Computed values

Crystal  Symmetry  Case  Functional  Remark  Defect formation enthalpy ΔHf [eV]
La3GeSe2  Immm, No. 71  neutral interstitial selenium, 30-atom supercell, referenced to the pure elements  DFT (r2SCAN)  -  0.43
Sn3PdBa  I4mm, No. 107  neutral palladium on the tin site (8-fold site), 25-atom supercell, referenced to the pure elements  hybrid DFT (HSE06)  doubtful: it includes the strain energy of another functional's geometry  0.33
Mo2W2STe7  P1, No. 1  neutral interstitial hydrogen atom, 24-atom supercell, referenced to the pure elements  vdW-DF3-opt2  -  0.41
Sn2TaTi3  P-3m1, No. 164  neutral tin on the tantalum site, 54-atom supercell, referenced to the pure elements  hybrid DFT (HSE06)  doubtful: it includes the strain energy of another functional's geometry  1.39